Simulation summary

crystal  space group  system  method  remark  result
monoclinic (P21/c) Hf0.5Zr0.5O2 with Cd on 6.25% of the cation sites and compensating vacancies on 3.12% of the O sites  -  stress-free, one quasi-random Hf15Zr15Cd2O62 cell  r2SCAN+rVV10  not checked against measurements  shortest lattice parameter of the pseudocubic cell 5.120 Å; intermediate pseudo-cubic cell parameter 5.213 Å; longest pseudocubic lattice parameter 5.294 Å
CO adsorbed on a free sheet of graphene  -  coverage 0.77 per nm², intact  r2SCAN+rVV10  -  closest-contact distance between adsorbate C and surface C atoms not bonded to each other 3.25 Å; maximum change in C–O bond length upon adsorption 0.001 Å
removal of one chlorine atom from an isolated SiHClBr molecule to leave SiHBr  -  -  ωB97M-V//ωB97X-D3(BJ)  not checked against measurements  bond strength (BDE, 0 K) 3.24 eV
F at the (11-21)[1-100] symmetric tilt grain boundary in hcp Ru  -  1.19 solute atoms per nm²  DFT-PBEsol  the same calculation in r2SCAN missed its lab check  E_seg at the most stable site (reference: most stable site in bulk Ru, negative = bound) -1.16 eV
non-crystalline In–Ga–Zn oxide with [In]:[Ga]:[Zn] = 4:1:1  -  O atom (bonded to 2 In and 2 Zn; 2.83 Å from the defect) at interstitial H (charge -1; as H on metal; nearest metals Zn at 1.7 Å, Ga at 1.7 Å, Zn at 2.3 Å, Zn at 2.7 Å and Ga at 3.1 Å)  DFT-r2SCAN  not checked against measurements; a learned potential made the glass; usually not the lowest form at this charge; without the cell's charged background, about 0.2 eV higher per unit of positive charge; with the core hole its sign may differ  initial-state O 1s binding energy relative to the average for oxygen in the defect-free film 0.28 eV; initial-state O 1s core-level binding energy shift relative to the same atom in the defect-free structure 0.15 eV
SiF3I_ads → SiF3_ads + I_ads on silicon-terminated Mo3Si(110)  -  -  rev-vdW-DF2  not checked against measurements  ΔEr (each adsorbed species calculated separately) -1.11 eV
amorphous SiO2 with 4.1 OH per nm²  -  reaction PhPO3H2 → C6H6O3P* + H* (by O-H scission, opening one of the surface's Si-O bonds; PhPO3H2 = phenylphosphonic acid), 1.45 nm² cell  ωB97M-V//r2SCAN+rVV10  r2SCAN+rVV10 missed its lab check on barriers; one patch of a glass that a learned potential made; the slab has a lower form  transition-state energy relative to the adsorbed state 1.36 eV; ETS relative to the separated reactants -0.34 eV
Si(100)-(2×1), with one OH and one H on each dimer, and every OH on the same side of the row  -  band of the Si-O stretch of O bonded to Mo and Si (mixed with the Mo-O stretch of O bonded to Mo and Si; bend of OH bonded to Si; one mode per cell) at the reacting site after the step O-H* + MoO2Cl2 → O-MoO2Cl* + HCl, 1.2 nm² cell  r2SCAN+rVV10  not checked against measurements; this method's intensities are noisy on Si and Ge, and weak ones by twofold or more; the product may have lower forms  out-of-plane IR intensity per cell 31 km/mol
SiI4 adsorbed on bare W(110)  -  coverage 0.88 per nm², reacted: split into Si (on W) and 4 × I (on W), 4 I-Si bonds opened  rev-vdW-DF2  -  shortest adsorbate–surface Si–W distance 2.44 Å
gas-phase dissociative ionization e⁻ + MoCl4(OiPr) → MoCl3(OiPr) + Cl⁺ + 2 e⁻  -  -  PBE0-D3(BJ)//ωB97X-D3(BJ)  not checked against measurements  thermodynamic energy threshold E_thr at 0 K 15.39 eV
reaction IrO(MeCp)* → IrO* + (MeCp)* on Ir(111)  -  -  RPBE//rev-vdW-DF2  this method puts whole depositions too far uphill  ΔEr (each adsorbed species calculated separately) -0.63 eV
gas-phase reaction TaH3Cp2 → TaH2Cp2 + H  -  -  ωB97M(2)//PBE0-D3(BJ)  not checked against measurements  ΔH_298K of reaction 272.0 kJ/mol
SiH2Br2 adsorbed on Si-terminated NbSi2(10-12)  -  -  rev-vdW-DF2  this method missed its lab check; some starts fell apart, so it may be short-lived  adsorption energy E_ads (negative = bound) -1.05 eV; ΔEf (vs. HBr(g), SiH4(g), H2(g)) -2.57 eV
non-crystalline Al2O3 with 7.2 surface OH groups per square nanometer  -  reaction [C6H6N]* + W(CO)6 → [C6H6N]W(CO)5* + CO at a full inhibitor layer of aniline (bound by aniline + OH* → C6H6N* + H2O; 4.5 per nm²), less one molecule per cell,, 1.11 nm² cell  r2SCAN+rVV10  one patch of a glass that a learned potential made; the slab has a lower form  reacting W-N distance at the transition state 2.86 Å; reacting W-C distance at the transition state 2.74 Å
AlH2F on Al/Rh-terminated RhAl(110)  -  -  detailed balance with unit sticking on RPBE//rev-vdW-DF2  the same calculation in rev-vdW-DF2 missed its lab check on binding energies  log10 k_des(200 °C) in s⁻¹ -11.1; log10 k_des(300 °C) in s⁻¹ -6.4; log10 k_des(400 °C) in s⁻¹ -3.2
[Co(C4H4O4)(H2O)5] in aqueous solution  -  octahedral, quartet, ligand bound by 1 carboxyl O; ligand, in any protonation state: succinate  ωB97M-V/SMD//B3LYP-D4 with 12 explicit outer waters  -  net IAO charge on the outer-sphere waters -0.04 e
an adatom of Au on free-standing monolayer arsenene (buckled honeycomb)  -  -  rev-vdW-DF2  -  preferred charge state when the Fermi level lies at the middle of the band gap 0.00 e
aqueous cleavage of the Si-O bond of Si(OSi(OH)3)2F-OSi(OH)3 (a cluster model of SiO2) by HF  -  3 further explicit waters, etchant at 1 mol/L, associative path  ωB97M-V/C-PCM//B3LYP-D4  this method missed its lab check  Gibbs energy of activation at 25 °C taken as the largest increase from the reactants or any preceding minimum 63.2 kJ/mol; base-10 logarithm of the per-bond Eyring rate in s⁻¹ at 25 °C and an etchant concentration of 1 mol L⁻¹ 1.7
•Ge≡Si3 dangling-bond center close to the SiO2/relaxed Si0.75Ge0.25(001) interface  -  0.6 Å into the Si0.75Ge0.25 from interface 2  DFT-HSE06  one site in one model  integrated spin density in charge state 0 1 μ_B; Ge–Si bond length, the shortest bond of the Ge atom, in charge state 0 2.402 Å; IAO charge of the Ge atom, charge state 0 -0.12 e; largest atomic Hirshfeld spin population, on Ge, charge state 0 0.59 μ_B
Al(acac)(CH3)/Mo(111)  -  acac: acetylacetonate  rev-vdW-DF2  -  shortest Al-Mo distance (adsorbate Al, surface Mo) 2.63 Å; shortest C-Mo distance (adsorbate C, surface Mo) 2.19 Å; shortest O-Mo distance (adsorbate O, surface Mo) 2.17 Å; length of the Al–C bond in the adsorbed state 2.12 Å; d_max(C-C) within the adsorbate 1.52 Å; length of the Al–O bond in the adsorbed state 1.86 Å
gas-phase dissociation Sn(NHMe)(NEtMe)⁺ → Sn(NEtMe) + NHMe⁺ (rearranged)  -  -  ωB97M-V//ωB97X-D3(BJ)  not checked against measurements  E_diss at 0 K 1.69 eV
amorphous In-Ga-Zn oxide (In:Ga:Zn = 5:1:6)  -  Zn atom (bonded to 5 O at 1.97 to 2.34 Å), defect-free, quenched sample 1  r2SCAN with semicore states  such values missed their lab check; a learned potential made the glass  electric quadrupole interaction constant C_Q(⁶⁷Zn) 16.9 MHz
tetragonal molybdenum silicide Mo5Si3  No. 140  stoichiometric crystal  PBEsol + transition-state theory with r2SCAN vibrations  the same calculation in r2SCAN missed its lab check on diffusion in compounds; a lower path may exist  activation energy for net-transport (non-tracer) diffusion of Si along the c axis at 300 °C 2.60 eV; log₁₀(Dc / cm² s⁻¹) for net Si transport at 100 °C (non-tracer) -36.4; log₁₀(Dc / cm² s⁻¹) for net Si transport at 300 °C (non-tracer) -24.3; log₁₀(Dc / cm² s⁻¹) for net Si transport at 400 °C (non-tracer) -20.9
monoclinic HfO2  No. 14  pair made of N substituting for O and Mg substituting for Hf, in its lowest form at each charge  DD-r2SCAN  not checked against measurements  (+1/+2) thermodynamic transition level above the valence band edge 2.44 eV; rate of change with pressure of ET − EV for the (+2/+1) level -7 meV/GPa; d[EC − ε(+2/+1)]/dP 15 meV/GPa
perovskite SrTiO3 with 3 Ti replaced by Zr in a supercell of 8 formula units  -  one quasi-random cell, stress-free, space group P1, pseudocubic axes a ≤ b ≤ c, single domain at 0 K and fixed strain  DFT-PBEsol  the same calculation in r2SCAN+rVV10 missed its lab check; the cell is polar, so this may be a frozen ferroelectric's response; omits the quantum motion that keeps real SrTiO3 non-polar  lowest principal static k-value 55.4; intermediate principal static relative permittivity 71.7; max. principal static k-value 79.7
the gas-phase dissociative ionization e⁻ + MoBr(CO)3 → Mo(CO)3 + Br⁺ + 2 e⁻  -  -  ωB97M-V//ωB97X-D3(BJ)  not checked against measurements  thermodynamic energy threshold E_thr at 0 K 14.83 eV
amorphous indium-zinc oxide (1:3 In:Zn)  -  Zn atom (bonded to 4 O; 3.59 Å from the defect) at an O vacancy (charge +2; the missing O was bonded to 2 In and 1 Zn; nearest metals In at 2.3 Å, Zn at 2.3 Å, In at 2.7 Å, Zn at 2.8 Å and Zn at 2.9 Å)  LAK on r2SCAN geometries  such values missed their lab check; a learned potential made the glass  electric quadrupole interaction constant C_Q(⁶⁷Zn) -15.1 MHz
gaseous TeEtF  -  name: ethylfluorotellurium  ωB97X-D3(BJ)  -  Hirshfeld charge of the tellurium atom 0.24 e; q_Hirshfeld(Et) -0.01 e; Hirshfeld charge of the fluorine atom -0.23 e
CsCl-type NiAl  -  Rh substituting for Ni  DFT-r2SCAN  not checked against measurements  defect relaxation volume 3.7 Å³; biaxial strain coefficient of the formation energy, (001) plane, tensile strain positive -29 meV/%; dE_f/dε (uniaxial stress ∥ [100], tensile ε > 0) -9 meV/%
gas-phase dissociation Hf(CH2Ph)Cl3⁺ (rearranged) → HfCl3 + CH2Ph⁺  -  -  ωB97M-V//ωB97X-D3(BJ)  not checked against measurements  E_diss at 0 K 2.61 eV
layer of adsorbed NO on Si-terminated hexagonal MoSi2(10-11)  -  1.07 nm² cell  rev-vdW-DF2  not checked against measurements; the surface itself rearranges  average binding energy per adsorbate at 8.4 per nm², with negative meaning bound -1.90 eV
thermal ALD recipe for CoAl on CoAl(110) (Al/Co termination, pulse 1: Co(acac)3, pulse 2: Al(CH3)3)  -  doses: 10 Pa for 2 s then 100 Pa for 10 s, with 5 s purges, acac: acetylacetonate  a mean-field microkinetic model on rev-vdW-DF2 (worse than guessing on published processes)  this model missed its lab check; the model has no sink for the precursor's carbon, so any that stays limits growth; no growth of CoAl, with solid C favoured; that may be false, as this functional puts deposition too far uphill  net Al gain per ALD cycle at a substrate temperature of 400 °C 0.00 atoms/nm²; net Co gain per ALD cycle at a substrate temperature of 400 °C 0.00 atoms/nm²